DFT results

Task: estimate the r2SCAN result for LiCdH2 (P4/mmm) (pressure: 10 GPa).
Answer: lattice constant a 3.766 Å, lattice constant c 2.839 Å, density 5.004 g/cm³ and mean distance to the nearest neighbour 2.002 Å